First-principles data

r2SCAN+U gives tetragonal PaCrGe2O8 [I-4m2] a TCW of 0.68 K.